Calculated properties

r2SCAN run on ScRhSe (F-43m) finished: energy of the ZrBeSi-type phase relative to this phase = 152 meV per atom
r2SCAN run on half-Heusler ScAuPb finished: energy of the ZrBeSi-type phase relative to this phase = 151 meV per atom
r2SCAN run on half-Heusler ZrIrAs finished: energy of the ZrBeSi-type phase relative to this phase = 241 meV per atom
r2SCAN run on half-Heusler YPdSb finished: energy of the ZrBeSi-type phase relative to this phase = 112 meV per atom
r2SCAN run on MgZnSn intermetallic (F4̄3m) finished: energy of the ZrBeSi-type phase relative to this phase = 126 meV per atom
r2SCAN run on CuCdP (F-43m) finished: energy of the ZrBeSi-type phase relative to this phase = -64 meV per atom
r2SCAN run on half-Heusler TiNiSn (F4̄3m) finished: energy of the ZrBeSi-type phase relative to this phase = 192 meV per atom